Simulation summary

formula	space group	method	result
monoclinic CuNb(PO4)2	#11	r²SCAN	mean phonon frequency (Cu) 140 cm-1; mean phonon frequency (Nb) 263 cm-1; mean phonon frequency (P) 621 cm-1; mean phonon frequency (O) 510 cm-1
triclinic Cu2V2O7	#2	r²SCAN	mean phonon frequency (Cu) 198 cm-1; mean phonon frequency (V) 404 cm-1; mean phonon frequency (O) 435 cm-1
orthorhombic Gd2TiO5	-	r²SCAN	mean phonon frequency (Gd) 129 cm-1; mean phonon frequency (Ti) 327 cm-1; mean phonon frequency (O) 404 cm-1
monoclinic Ru2Sb3P	#6	r²SCAN	mean phonon frequency (Ru) 190 cm-1; mean phonon frequency (Sb) 153 cm-1; mean phonon frequency (P) 293 cm-1
hexagonal K6MnTe4	#186	r2SCAN+rVV10	mean phonon frequency (K) 104 cm-1; mean phonon frequency (Mn) 149 cm-1; mean phonon frequency (Te) 78 cm-1
Pd3Te2	Cmcm	r²SCAN	mean phonon frequency (Pd) 99 cm-1; mean phonon frequency (Te) 109 cm-1
tetragonal MgGaAlSe4	#82	r2SCAN+rVV10	mean phonon frequency (Mg) 246 cm-1; mean phonon frequency (Ga) 178 cm-1; mean phonon frequency (Al) 316 cm-1; mean phonon frequency (Se) 147 cm-1
MoIr3	P63/mmc	r²SCAN	mean phonon frequency (Mo) 212 cm-1; mean phonon frequency (Ir) 150 cm-1
6H-perovskite Ba3MgRu2O9	-	r²SCAN	mean phonon frequency (Ba) 101 cm-1; mean phonon frequency (Mg) 308 cm-1; mean phonon frequency (Ru) 263 cm-1; mean phonon frequency (O) 399 cm-1
hexagonal CoAuO2	#194	r2SCAN+U	mean phonon frequency (Co) 347 cm-1; mean phonon frequency (Au) 118 cm-1; mean phonon frequency (O) 538 cm-1
ReAlGe	I4mm	r²SCAN	mean phonon frequency (Re) 156 cm-1; mean phonon frequency (Al) 321 cm-1; mean phonon frequency (Ge) 204 cm-1
Bi6RuO12	P-1	r²SCAN	mean phonon frequency (Bi) 103 cm-1; mean phonon frequency (Ru) 254 cm-1; mean phonon frequency (O) 337 cm-1
CdMoTeO6	P-421m	r2SCAN+rVV10	mean phonon frequency (Cd) 128 cm-1; mean phonon frequency (Mo) 281 cm-1; mean phonon frequency (Te) 175 cm-1; mean phonon frequency (O) 426 cm-1
CaMg2TeO6	R3	r²SCAN	mean phonon frequency (Ca) 243 cm-1; mean phonon frequency (Mg) 317 cm-1; mean phonon frequency (Te) 261 cm-1; mean phonon frequency (O) 457 cm-1
orthorhombic Y3NS3	#62	r²SCAN	mean phonon frequency (Y) 157 cm-1; mean phonon frequency (N) 473 cm-1; mean phonon frequency (S) 227 cm-1
KAs4O6I	P6/mmm	r2SCAN+rVV10	mean phonon frequency (K) 88 cm-1; mean phonon frequency (As) 225 cm-1; mean phonon frequency (O) 443 cm-1; mean phonon frequency (I) 65 cm-1
orthorhombic ZnAlON	#26	r²SCAN	mean phonon frequency (Zn) 180 cm-1; mean phonon frequency (Al) 446 cm-1; mean phonon frequency (O) 472 cm-1; mean phonon frequency (N) 605 cm-1
In3GaO6	Ia-3	r²SCAN	mean phonon frequency (In) 180 cm-1; mean phonon frequency (Ga) 208 cm-1; mean phonon frequency (O) 438 cm-1
tetragonal Zr3Cu4Si6	#139	r²SCAN	mean phonon frequency (Zr) 178 cm-1; mean phonon frequency (Cu) 175 cm-1; mean phonon frequency (Si) 301 cm-1
orthorhombic PrBO3	#62	r²SCAN	mean phonon frequency (Pr) 136 cm-1; mean phonon frequency (B) 916 cm-1; mean phonon frequency (O) 475 cm-1
hieratite (K2SiF6)	-	r²SCAN	mean phonon frequency (K) 121 cm-1; mean phonon frequency (Si) 568 cm-1; mean phonon frequency (F) 340 cm-1
monoclinic SbBrO2F6	#13	r2SCAN+rVV10	mean phonon frequency (Sb) 242 cm-1; mean phonon frequency (Br) 220 cm-1; mean phonon frequency (O) 399 cm-1; mean phonon frequency (F) 308 cm-1
monoclinic CH5ClNO3PZn	#14	r2SCAN+rVV10	mean phonon frequency (Cl) 154 cm-1
half-Heusler TiPtGe	#216	r²SCAN	mean phonon frequency (Ti) 257 cm-1; mean phonon frequency (Pt) 127 cm-1; mean phonon frequency (Ge) 186 cm-1